Task: estimate the DFT-r2SCAN result for Al3PdTi2 (R-3m, No. 166).
Answer: density of states within about 0.2 eV of the Fermi energy 0.483 states/eV per atom, spin polarization around the Fermi energy -8.40 % and largest atomic spin magnetic moment 0.997 μ_B

Task: estimate the DFT (LDA) result for Ag2Al3CuW2 (P4mm, No. 99).
Answer: density of states within about 0.2 eV of the Fermi energy 0.528 states/eV per atom